Calculated properties

| compound | symmetry | system | method | calculated band gap [eV] |
|---|---|---|---|---|
| YGe3(001) surface | Cmcm, #63 | 9.7 Å film | r2SCAN+SOC | 0.00 |